| Compound | Symmetry | Theory | Result |
|---|---|---|---|
| hexagonal Co<sub>2</sub>Al<sub>2</sub>Te<sub>5</sub> | P6<sub>3</sub>/mmc | r²SCAN+rVV10 | E<sub>exfol</sub> 15.9 meV/Å^2 |
| Ni(HNO3)(NO3)2 | Pc | r²SCAN+U+rVV10 | E<sub>exfol</sub> 9.8 meV/Å^2; exfoliation energy without dispersion correction 0.90 meV/Å^2 |
| GdSeI | Pmmn | r²SCAN+rVV10 | E<sub>exfol</sub> 12.2 meV/Å^2 |
| trigonal PoTe<sub>2</sub> | P-3m1 | r²SCAN+D4 | E<sub>exfol</sub> 17.3 meV/Å^2; exfoliation energy without dispersion correction 6.6 meV/Å^2 |
| 4Hb-TaS2 | P63/mmc | r²SCAN+rVV10 | E<sub>exfol</sub> 24.5 meV/Å^2; exfoliation energy without dispersion correction 5.5 meV/Å^2 |
| monoclinic HfTe<sub>3</sub> | P2<sub>1</sub>/m | r²SCAN+D4 | E<sub>exfol</sub> 18.7 meV/Å^2 |
| rhombohedral InSi<sub>4</sub>S | R-3m | optB86b-vdW | E<sub>exfol</sub> 19.8 meV/Å^2 |
| Co2O3 | C2/m | r²SCAN+U+rVV10 | E<sub>exfol</sub> 29.0 meV/Å^2 |
| orthorhombic CoMoTeO<sub>6</sub> | P2<sub>1</sub>2<sub>1</sub>2 | r²SCAN+U+rVV10 | E<sub>exfol</sub> 34.2 meV/Å^2 |
| rhombohedral Sn<sub>3</sub>Sb<sub>2</sub>Te<sub>3</sub> | R3m | r²SCAN+rVV10 | E<sub>exfol</sub> 34.5 meV/Å^2; exfoliation energy without dispersion correction 17.9 meV/Å^2 |
| monoclinic CuGa<sub>2</sub>(SeO<sub>3</sub>)<sub>4</sub> | P2<sub>1</sub>/c | r²SCAN+U+rVV10 | E<sub>exfol</sub> 20.1 meV/Å^2 |
| trigonal AlSi<sub>12</sub>C<sub>12</sub>NH | P-3m1 | r²SCAN+rVV10 | E<sub>exfol</sub> 20.5 meV/Å^2; depth of the highest occupied state below the vacuum level in an isolated layer 2.45 eV; calculated offset of the lowest direct gap above the band gap E<sub>g</sub> in a free-standing single layer 0.74 eV; calculated bulk-to-monolayer band-gap widening 0.00 eV |